Calculated properties

crystal & case & method & remark & molecular adsorption energy (negative if bound) [eV] \\
\hline
methylated amorphous SiO2 (a model of SiOCH), with 2.8 Si-CH3 and 1.4 OH per nm² & bis(ethylcyclopentadienyl)ruthenium adsorbed on a full inhibitor layer of (dimethylamino)dimethyl(octyl)silane (bound by SiMe2(nOct)(NMe2) + H* → SiC10H23* + C2H7N; 0.7 per nm²), 1.45 nm² cell & ωB97M-V//r2SCAN+rVV10 & not checked against measurements; one patch of a glass that a learned potential made; the slab may have a lower form & -0.81 \\
bare tungsten(110) & tricarbonyl(cycloheptatriene)molybdenum adsorbed on a full inhibitor layer of aniline (bound by aniline → C6H6N* + ½ H2; 2.0 per nm²), less one molecule per cell,, 1.48 nm² cell & r2SCAN+rVV10 & not checked against measurements; the adsorbed molecule has taken so much charge that it has all but reacted & -5.93 \\
bare Ru(0001) & (1,3-cyclohexadiene)(p-cymene)ruthenium adsorbed on a full inhibitor layer of (dimethylamino)trimethylsilane (bound by SiMe3(NMe2) → SiC5H14N* + ½ H2; 1.9 per nm²), 1.57 nm² cell & r2SCAN+rVV10 & not checked against measurements & -0.58 \\
amorphous Si3N4 with 4.3 NH2 and 4.3 NH per nm² & FC6H4NH2 adsorbed, 1.16 nm² cell & ωB97M-V//r2SCAN+rVV10 & not checked against measurements; one patch of a glass that a learned potential made; the reference surface relaxed to a lower form; the slab has a lower form & -0.91 \\